formula	symmetry	system	method	remark	result
rhombohedral LaAlO3	R-3c	Si on Al's site next to a vacancy of O, in its lowest form at each charge	DD-r²SCAN	rough, as the host's stress is far from linear; the pair may not be bound; not checked against measurements	d(E_T − E_V)/dp, +3/+2 level -13 meV/GPa; pressure dependence of the (+3/+2) level depth below E_C, d(E_C − E_T)/dP 4 meV/GPa
zinc blende ZnSe	F-43m	V_Zn–V_Zn center, charge-state-specific ground-state geometry	HSE06	the pair may not be bound; an unsure charge correction; not checked against measurements	d(E_T − E_V)/dp, -3/-4 level 23 meV/GPa; pressure dependence of the (-3/-4) level depth below E_C, d(E_C − E_T)/dP 49 meV/GPa
α-quartz SiO2	P3221	S on O's site next to Zr on Si's site, in its lowest form at each charge	r²SCAN	depends on the cell's size; not checked against measurements	d(E_T − E_V)/dp, +2/+1 level 41 meV/GPa; pressure dependence of the (+2/+1) level depth below E_C, d(E_C − E_T)/dP 52 meV/GPa